crystal & space group & system & method & remark & result & experiment \\
\hline
Al$_{2}$CoMn$_{2}$B$_{2}$ & Cmmm, No. 65 & (100) slab, film thickness 5.7 Å & r²SCAN & - & electronic density of states near the Fermi level (within about 0.2 eV) 0.388 states/eV per atom; spin polarization P close to the Fermi level 6.93 %; highest spin magnetic moment among all atomic sites 3.009 μB & - \\
GeSb2SeTe3 & Pm & sheet, 1 layer & HSE06@PBE & doubtful & electron affinity (EA) 4.8 eV & - \\
Ni$_{2}$YLa$_{2}$B$_{2}$N$_{3}$ & I4/mmm, No. 139 & (100) slab, film thickness 5.5 Å & HSE06 & - & calculated bandgap energy 0.0 eV & - \\
alpha-gallium oxide & - & - & DD-RSH-CAM & - & calculated maximum bandgap in the neighbourhood of the Fermi energy 6.126 eV; calculated E$_{gap}$ (HOMO-LUMO) 6.126 eV & band gap 5.1 eV (α, corundum) \\
Al$_{4}$In$_{4}$P$_{5}$Sb$_{3}$ & Pm, No. 6 & sulfur dopant on a phosphorus site (site 4 of 5), site fraction 1/10 & LDA & doubtful: it includes the strain energy of another functional's geometry & substitution energy -0.3 eV & - \\
InRh$_{2}$La$_{2}$ & P4/mbm, No. 127 & (100) slab, film thickness 7.6 Å & GGA-PBEsol & - & electronic density of states near the Fermi level (within about 0.2 eV) 0.515 states/eV per atom & - \\
Y4ScSe7 & Cm & neutral Y vacancy (site 1 of 4), 36-atom cell, from the pure elements & GGA-PBEsol & - & ΔE$_{f}$ 3.8 eV & - \\
TiNb3Al6Pt6 & Pmm2 & - & r²SCAN & - & B$_{0}$ 181 GPa & - \\
TiNb3S8 & P-3m1 & - & optPBE-vdW & - & volume per atom 20 Å3/atom & - \\
WB2 & R-3m & - & r²SCAN+SOC & - & electronic density of states near the Fermi level (within about 0.2 eV) 0.290 states/eV per atom & - \\
KRhSe2 & P-3m1 & (11-20) surface, 9.6 Å film & HSE06 & - & ionization potential 4.1 eV & - \\
GaInScN$_{3}$ & C2, No. 5 & neutral scandium-on-indium antisite (site 1 of 2), periodic cell with 36 atoms & HSE12s & - & calculated maximum bandgap in the neighbourhood of the Fermi energy 3.290 eV; calculated E$_{gap}$ (HOMO-LUMO) 3.290 eV & - \\
PdPt$_{2}$Ge$_{4}$ & R$\bar{3}$m, No. 166 & - & r²SCAN+SOC & - & calculated bandgap energy 0.0 eV & - \\
CdTlSbBr$_{6}$ & P312, No. 149 & - & HISS & - & conduction-band effective mass 1.04 m_0 & - \\
GaAu$_{2}$Mn & Fm$\bar{3}$m, No. 225 & (110) slab, film thickness 4.5 Å & WC & doubtful: it includes the strain energy of another functional's geometry & E$_{surf}$ 1.2 J/m2 & - \\
NbTa$_{2}$TiC$_{4}$ & P4mm, No. 99 & (110) slab, film thickness 11.0 Å & r²SCAN & - & avg. NN distance r$_{NN}$ 2.144 Å; film thickness (nucleus to nucleus) 9.047 Å; closest atom–atom distance 2.077 Å & - \\
Cu$_{5}$Si$_{10}$Ge$_{2}$P$_{13}$ & Cm, No. 8 & two solute atoms far from each other & r²SCAN & - & unit-cell edge length a 12.05 Å; cell length b 11.23 Å; unit-cell edge length c 8.989 Å; shortest Ge–Ge distance 5.428 Å & - \\
GaAl$_{4}$N$_{3}$As$_{2}$ & P1, No. 1 & - & PBE0 & doubtful: it includes the strain energy of another functional's geometry & mixing enthalpy with respect to C2 Ga$_{5}$N$_{3}$As$_{2}$ and C2 Al$_{5}$N$_{3}$As$_{2}$ 16.43 meV/atom & - \\
discandium carbide & P$\bar{3}$m1, No. 164 & iridium dopant on a scandium site, site fraction 1/18 & PET-OMat-S (machine-learned potential) & - & substitution energy 0.4 eV & - \\
BiZrSc & - & (001)-oriented film, approximately 8 Å thick, indexed in the ordered unit cell, with Li on the outermost Sc sites & LDA & - & electronic density of states near the Fermi level (within about 0.2 eV) 1.247 states/eV per atom & - \\
Ti$_{4}$HfTe$_{10}$ & P$\bar{3}$m1, No. 164 & arsenic dopant on a tellurium site (site 5 of 5), site fraction 1/30 & optPBE-vdW & - & electronic density of states near the Fermi level (within about 0.4 eV) 0.473 states/eV per atom & - \\
CdHg2SeTe2 & Imm2 & (100) surface, 11.3 Å film & HISS+SOC & - & calculated lowest direct bandgap 1.264 eV & - \\
åkermanite-type CuSr$_{2}$Si$_{2}$O$_{7}$ & - & - & r²SCAN & - & C44 36.39 GPa; highest spin magnetic moment among all atomic sites 0.708 μB; VRH Poisson's ratio 0.303; longitudinal wave speed c$_{L}$ in a polycrystal 6.188 km/s; shear sound speed (polycrystalline) 3.288 km/s; elastic Debye temperature θ$_{D}$ 455.1 K & - \\
NbZr$_{3}$N$_{3}$ & Cmcm, No. 63 & (110) slab, film thickness 12.6 Å & GGA-PBEsol & - & E$_{surf}$ 3.1 J/m2 & - \\
Bi5SbSe3Te6 & - & neutral Te vacancy (site 5 of 6) in a sheet, 30-atom cell & r²SCAN+rVV10 & doubtful & ionization potential 4.9 eV & - \\
SmH2 & Fm-3m & - & PBEsol+SOC & - & total magnetic moment per atom 1.9 μB per atom & - \\
Sn$_{4}$Fe & P4/mcc, No. 124 & (101) slab, film thickness 8.5 Å & HSE06 & - & calculated bandgap energy 0.0 eV & - \\
SnInCu & R$\bar{3}$m, No. 166 & - & r²SCAN+rVV10+SOC & - & electronic density of states near the Fermi level (within about 0.4 eV) 0.352 states/eV per atom & - \\
Zn$_{15}$Cu & P$\bar{6}$m2, No. 187 & neutral oxygen interstitial, periodic cell with 48 atoms & HSE06 & - & electronic density of states near the Fermi level (within about 0.4 eV) 0.153 states/eV per atom & - \\
TaMoGe2Si2 & #38 & - & HSE06 & - & volume per atom 15 Å3/atom & - \\
Cs$_{2}$SbOF$_{5}$ & I4mm, No. 107 & (100) slab, film thickness 9.5 Å & r²SCAN+D3(BJ) & - & electron affinity (EA) 2.4 eV & - \\
Pd$_{2}$Sc$_{3}$ & P4/mmm, No. 123 & - & SevenNet-l3i5 (machine-learned potential) & - & volume per atom 19 Å3/atom & - \\